DFT results

Ti₄V₂CN [P3̄m1, no. 164]
functional: SevenNet-0 (machine-learned potential)
elastic stiffness constant C44: 27.91 GPa